Simulation summary

Within LC-ωPBE-D3(BJ)/SMD//B3LYP-D4, the aqueous cleavage of the P-O bond of PO(OH)2-OSi(OH)3 (a cluster model of phosphosilicate glass) by water (3 further explicit waters, in pure water, associative path) (remark: this method missed its lab check; the change with temperature is unreliable) is found to have a common logarithm of the transition-state theory (TST) rate per bond per second in pure water at 80 °C of -7.3 and a common logarithm of the transition-state theory (TST) rate per bond per second in pure water at 160 °C of -3.7.

rock salt GaN with Sc on 33.3% of the cation sites (stress-free, one quasi-random Ga32Sc16N48 cell) was studied in DFT-r2SCAN (remark: the same calculation in HSE06 missed its lab check), where its computed E_g (counting any defect levels) equals 2.27 eV.

the gas-phase dissociative ionization e⁻ + PH2(iPr) → PH(iPr) + H⁺ + 2 e⁻ was studied in CCSD(T)//ωB97X-D3(BJ) (remark: not checked against measurements), where its reaction threshold energy from thermochemistry at 0 K equals 17.04 eV.

Within optB88-vdW//rev-vdW-DF2, the reaction MoO(C6H6)* → MoO* + C6H6* on Mo(321) (remark: this method puts whole depositions too far uphill) is found to have a reaction energy E_rxn, non-interacting separate adsorbates of 0.15 eV.

A C atom (bonded to 3 H and S) of intact adsorbed MeSH on clean (100) surface of TiN (coverage 0.86 per nm²) was studied in r²SCAN ΔSCF on r²SCAN+rVV10 geometries (remark: its lab check passed, but had no case like this), where its C 1s binding energy (referenced to the Fermi level, calibrated to one measured line) equals 286.42 eV.

Within r²SCAN-D4//PBE0-D3(BJ), the gas-phase reaction GaCl(OH)2 → Ga(OH)2 + Cl (remark: not checked against measurements) is found to have a bond dissociation enthalpy (BDE) at 298 K of 409.5 kJ/mol.

Bis(cyclopentadienyl)dimethylhafnium adsorbed on a full inhibitor layer of (dimethylamino)trimethylsilane (bound by SiMe3(NMe2) + H* → SiC3H9* + C2H7N; 2.8 per nm²), less one molecule per cell, on a-SiO2 slab with 4.1 surface OH per nm² (1.45 nm² cell) was studied in transition-state theory on optB88-vdW//r²SCAN+rVV10 (remark: not checked against measurements; one patch of a glass that a learned potential made; the slab has a lower form; with estimated vibrations), where its molecular desorption activation energy from the local Arrhenius slope at 250 °C equals 0.92 eV, its log10 of the molecular desorption rate constant in s⁻¹ at 150 °C equals 6.8, its log10 of the molecular desorption rate constant in s⁻¹ at 250 °C equals 8.9 and its log10 of the molecular desorption rate constant in s⁻¹ at 350 °C equals 10.3.

Within r²SCAN+rVV10, BuNH2 adsorbed on bare Cu2O(111) (coverage 0.81 per nm², intact) is found to have a net Bader charge of the adsorbate of 0.13 e and a vacuum energy level shift on adsorption of -0.88 eV.

Within HSE06 on r²SCAN geometries, an In atom (with a share of the trapped electrons; neighbours O at 2.17, 2.22, 2.26 and 2.49 Å; nearest metal Zn at 3.07 Å; 3.99 Å from the defect) at interstitial H (charge -1; as a hydroxyl; nearest metals Zn at 2.2 Å, In at 2.4 Å, Zn at 2.5 Å, In at 2.6 Å and Zn at 2.6 Å) in a-InZnO (In:Zn = 1:3) (remark: such values missed their lab check, which had only other elements; a learned potential made the glass; it may ionize in a larger cell; metals trap two of the electrons, and in HSE06 such forms are almost never as stable as charge +1; includes a lasting rearrangement of the glass; the sign means little, as η is near 1) is found to have a ¹¹⁵In quadrupolar coupling constant C_Q of 143 MHz and an EFG asymmetry parameter η of 0.97.

Within optB88-vdW//r²SCAN+rVV10, the reaction MoCp2H2 → MoH(C5H5)2* + H* (MoCp2H2 = bis(cyclopentadienyl)dihydridomolybdenum) at a full inhibitor layer of acetic acid (bound by AcOH → C2H3O2* + ½ H2; 7.4 per nm²) on clean W(110) surface (1.48 nm² cell) (remark: not checked against measurements; from a constrained structure, not a true saddle; the inhibitors move aside, over an unknown barrier) is found to have an apparent activation energy relative to the separated reactants of 4.88 eV, an E_a from the adsorbed state of 5.49 eV and a TS energy on the inhibited surface relative to that on the uninhibited surface, each at its best site of 9.14 eV.

the reaction of TaCl5 with HI to form TaCl4I and HCl in the gas phase was studied in transition-state theory with Eckart tunneling on ωB97M-V//ωB97X-D3(BJ) (remark: this method missed its lab check on rates), where its log10 k at 100 °C (high-pressure limit, k in cm³ molecule⁻¹ s⁻¹) equals -18.0, its log10 k at 200 °C (high-pressure limit, k in cm³ molecule⁻¹ s⁻¹) equals -17.0, its log10 k at 300 °C (high-pressure limit, k in cm³ molecule⁻¹ s⁻¹) equals -16.3 and its log10 k at 400 °C (high-pressure limit, k in cm³ molecule⁻¹ s⁻¹) equals -15.7.

gadolinium-doped ZrO2 in the polar Pca2_1 phase, Gd on 12.5% of cation sites with compensating V_O on 3.12% of O sites ((001) film at 0% biaxial strain, one quasi-random Zr28Gd4O62 cell) was studied in r²SCAN+rVV10 (remark: a more distorted form of the stress-free polar phase is lower), where its average transverse effective charge Z*_T of Gd equals 4.05 e, its average transverse effective charge Z*_T of Zr equals 5.30 e and its average transverse effective charge Z*_T of O equals -2.65 e.

gaseous GeCl2(C2H4) (name: dichloro(ethylene)germanium) was studied in binary-encounter-Bethe (BEB) theory on Hartree-Fock orbitals with an ωB97M-V threshold (remark: not checked against measurements), where its σ_ion (total, electron impact, 70 eV) equals 14.7 Å², its σ_ion (total, electron impact, 100 eV) equals 14.0 Å², its σ_ion (total, electron impact, 200 eV) equals 10.8 Å², its σ_ion (total, electron impact, 500 eV) equals 6.14 Å² and its σ_ion (total, electron impact, 1000 eV) equals 3.67 Å².

an adlayer of CuCp on Cu(111) (1.41 nm² cell) was studied in rev-vdW-DF2, where its WF at 0.7 per nm² equals 4.82 eV, its mean Bader charge per adsorbate at 0.7 per nm² equals 0.02 e, its WF at 1.4 per nm² equals 4.47 eV, its mean Bader charge per adsorbate at 1.4 per nm² equals -0.07 e, its WF at 2.1 per nm² equals 4.30 eV and its mean Bader charge per adsorbate at 2.1 per nm² equals -0.11 e.

a neutral Nb atom interacting with a neutral Pt atom in vacuum (lowest electronic state found, spin-unrestricted) was studied in scalar-relativistic PBE0 (remark: unlike r2SCAN's), where its number of spin-up minus spin-down electrons with the atoms 0.45 Å apart equals 5.

The silicon self-interstitial (Si_i) in nickel monosilicide (NiSi) (space group No. 62) was studied in DFT-r2SCAN (remark: this method missed its lab check on diffusion in compounds; its lowest form is Si on Ni's site plus Ni interstitial), where its activation energy for migration along [001] equals 1.14 eV, its c-axis diffusion activation energy Q, E_f + E_m, stoichiometric composition at 300 °C equals 4.04 eV and its c-direction migration barrier E_m (reference: lowest metastable intermediate on the path) equals 0.42 eV.

a neutral S atom interacting with a neutral Sn atom in vacuum (lowest electronic state found, spin-unrestricted) was studied in scalar-relativistic Hartree-Fock (remark: unlike r2SCAN's), where its number of spin-up minus spin-down electrons with the atoms 0.4 Å apart equals 4.

Within rev-vdW-DF2, Sb on Sn's site in free-standing monolayer SnSe (puckered) is found to have a stable charge state at midgap Fermi level of 1 e.

Within PBE0-D3(BJ) on r²SCAN+rVV10 geometries, the reaction Si-O + H2 → Si-H + H-O of one molecule with one Si-O bond in carbon-doped oxide (SiCOH) with one CH3 for every three Si (amorphous Si30C10O55H30 model) (at one 1.61 Å bond picked as typical, with the attacked Si bonded to 4 O, and the leaving O to 2 Si at an angle of 142° to the bond) (remark: the same calculation in r2SCAN+rVV10 missed its lab check on reaction energies; the glass is a bond-switching model) is found to have a product-state energy with the free molecule plus empty glass as the zero of energy (negative = more stable) of 1.24 eV.

Within r²SCAN on r²SCAN+rVV10 geometries, a surface O atom (bonded to 3 Zn, and to Hf of the adsorbate; 0.1 Å below the adsorbate-free surface's top heavy atom) beside the adsorbed product of the step HfCl3* → HfCl2* + Cl* (earlier: HfCl4 dissociates at its bond to Cl) on clean wurtzite ZnO(10-10) (coverage 0.75 per nm²) (remark: the product may have lower forms) is found to have a Q_Bader of O (ground state) of -1.27 e and a q_Bader(O) with the core hole (hole charge included) of -0.79 e.

C on Si's site with added H near the interface of HfO2/SiO2 on Si0.75Ge0.25(001) strained to Si (3.1 Å into the Si0.75Ge0.25 from interface 1, the upper (001) face of Si0.75Ge0.25 against SiO2) was studied in DFT-r2SCAN (remark: one site in one model; not checked against measurements), where its binding energy (positive if bound) relative to interstitial H 6.6 Å into the Si0.75Ge0.25 (Fermi level at the VBM of Si0.75Ge0.25) equals 1.12 eV, its binding energy (positive if bound) relative to interstitial H 6.6 Å into the Si0.75Ge0.25 (Fermi level at mid-gap of Si0.75Ge0.25) equals 1.40 eV and its binding energy (positive if bound) relative to interstitial H 6.6 Å into the Si0.75Ge0.25 (Fermi level at the CBM of Si0.75Ge0.25) equals 1.24 eV.

As in place of one Ir atom 4.4 Å below the Ir(111) surface was studied in BEEF-vdW on rescaled rev-vdW-DF2 geometries (remark: the same calculation in rev-vdW-DF2 missed its lab check on pure metals), where its E_subst for As replacing Ir, with μ(As) = E(AsH3, gas) − (3/2)E(H2, gas) and μ(Ir) = E(solid Ir) per atom equals 0.78 eV.

Within ωB97M-V//r²SCAN+rVV10, the reaction Hf(Me2amd)* + Cl* + H(Me2amd)(g) → Hf(Me2amd)2* + HCl(g) (Me2amd = N,N'-dimethylacetamidinate) at a top Hf atom (originally bonded to 4 O and 3 Cl) on Cl-terminated (-111) surface of monoclinic HfO2 with 9.2 Cl atoms per nm² (1.31 nm² cell) (remark: not checked against measurements; includes the strain of a crowded layer; may include a rearrangement of the surface) is found to have an energy change on ligand uptake of 0.14 eV.

Within B2GP-PLYP-D3(BJ)//ωB97X-D3(BJ), the gas-phase ion-pair dissociation e⁻ + TiFCl3 → TiCl3⁺ + F⁻ + e⁻ (remark: not checked against measurements) is found to have a reaction threshold energy from thermochemistry at 0 K of 10.95 eV.

the entrance-channel complex for gas-phase formation of Nb(SiBrF2)Br4 from NbBr5 and SiF2 by insertion (singlet) was studied in ωB97M-V//ωB97X-D3(BJ) (remark: not checked against measurements), where its enthalpy relative to the separated reactants at 298 K equals -35.4 kJ/mol.

Within optB88-vdW//rev-vdW-DF2, an adsorption layer of (CH3)3CN on the (10-11) facet of epsilon-phase TaN with nitrogen termination (1.96 nm² cell) (remark: not checked against measurements; a forced packing, past saturation) is found to have an average formation energy ΔE_form per adsorbed species at 4.1 adsorbates/nm², with gaseous CH4, NH3 and H2 as references of 1.34 eV.

Slip by 1/3[2-1-10] on (0001) in GaAs (space group P63mc) (in the shuffle set) was studied in PBEsol on r²SCAN geometries (remark: not checked against measurements), where its γ_usf, relaxed parallel as well as perpendicular to the slip plane equals 1065 mJ/m².

Within DFT-PBEsol, the band of the Ge-O stretch of OH bonded to Ge (2 modes per cell) at the reacting site after the step O-H* + SiMe3(NMe2) → O-SiMe3* + HNMe2 on (OH + H)/Ge(100)-(2×1) with one pair on every dimer and all pairs oriented alike along the row (1.3 nm² cell) (remark: not checked against measurements; the product may have lower forms) is found to have an out-of-plane IR intensity per cell of 30 km/mol.

Within DFT (LDA), Zn-Ta co-doped wurtzite GaN with 8.33% Zn and 4.17% Ta on the cation sites (stress-free, one quasi-random Ga42Zn4Ta2N48 cell, single domain) (remark: not checked against measurements) is found to have a piezoelectric constant e33 of 0.89 C/m², a piezoelectric constant e31 of -0.45 C/m², a piezoelectric constant e15 of -0.30 C/m² and an e31,f of -0.70 C/m².

gaseous LaI2(OH)⁻ (doublet, anion of: hydroxodiiodolanthanum) was studied in ωB97X-D3(BJ), where its E_ZPE equals 0.343 eV, its smallest harmonic wavenumber equals 26 cm-1 and its highest harmonic frequency equals 3998 cm-1.

Within LAK on r²SCAN geometries, an In atom (neighbours O at 2.12, 2.14, 2.23 and 2.36 Å; H at 2.03 Å; nearest metal Ga at 2.90 Å; 1.84 Å from the defect) at an O vacancy holding one H (charge 0; as H on metal; the missing O was bonded to 1 In and 2 Ga; nearest metals In at 1.8 Å, Ga at 1.9 Å, Ga at 2.4 Å, Zn at 2.8 Å and In at 3.0 Å) in amorphous In-Ga-Zn oxide (In:Ga:Zn = 2:3:1) (remark: not checked against measurements; a learned potential made the glass; the isotropic part lacks core polarization; this form is never the stable one in HSE06) is found to have a ¹¹⁵In isotropic hyperfine coupling constant of 932 MHz, a principal value of A(¹¹⁵In) with the smallest magnitude of 881 MHz, a ¹¹⁵In hyperfine coupling tensor principal component (intermediate in magnitude) of 896 MHz and a strongest principal hyperfine coupling to the indium-115 nucleus of 1018 MHz.

Within ωB97M-V//ωB97X-D3(BJ), the gas-phase ion-pair formation e⁻ + SiMe2(OEt) → SiMe2⁻ + OEt⁺ (rearranged) + e⁻ (remark: not checked against measurements) is found to have a reaction threshold energy from thermochemistry at 0 K of 9.53 eV.